Computed values

r2SCAN meta-GGA run on NaEuP2O7 (P2_1/c) finished: effective electron mass at 13° to the [10−1] direction = 6.8 m_0, mn* at 31° to the bc-plane normal = 13 m_0
r2SCAN meta-GGA run on CsNaSiF6 (P312) finished: electron effective mass in the ab plane = 0.59 m_0, electron m* (∥ c) = 0.71 m_0
r2SCAN+U+rVV10 run on KMn2SnBr8 (P-3) finished: electron effective mass in the ab plane = 0.49 m_0, electron m* (∥ c) = 0.22 m_0
r2SCAN+rVV10 run on Cs2RbAcCl6 (C2/m) finished: mn* at 15° to the bc-plane normal = 0.45 m_0, electron effective mass perpendicular to that direction = 0.49 m_0